First-principles data

Task: estimate the HSE06 result for Mg on C's site next to a vacancy of C in C [Fd-3m] (charge -1, spin 3/2, about C2h symmetry, nucleus: C with 3 C at 1.50 to 1.51 Å and 1 Mg at 2.06 Å, 2.77 Å from the atom with the most spin, mean of 2 alike) (remark: the ground state is unsure).
Answer: principal ¹³C hyperfine coupling constant of smallest magnitude 20.1 MHz, ¹³C hyperfine tensor eigenvalue with the second-largest absolute value 20.1 MHz, A(¹³C) principal value (largest in magnitude) 47.9 MHz and core polarisation term of the ¹³C isotropic HFCC -10.3 MHz

Task: estimate the HSE06 result for a complex of P substituting for Si and Mg substituting for Si in 4H-SiC [P63mc] (4H polytype, charge +1, spin 1, on the quasi-cubic site of Si and the quasi-cubic site of Si, about C1 symmetry, nucleus: C with 3 Si at 1.83 to 1.84 Å and 1 Mg at 2.10 Å, 3.42 Å from the atom with the most spin).
Answer: principal ¹³C hyperfine coupling constant of smallest magnitude 3.71 MHz, ¹³C hyperfine tensor eigenvalue with the second-largest absolute value 4.87 MHz, A(¹³C) principal value (largest in magnitude) 33.7 MHz and core polarisation term of the ¹³C isotropic HFCC -11.7 MHz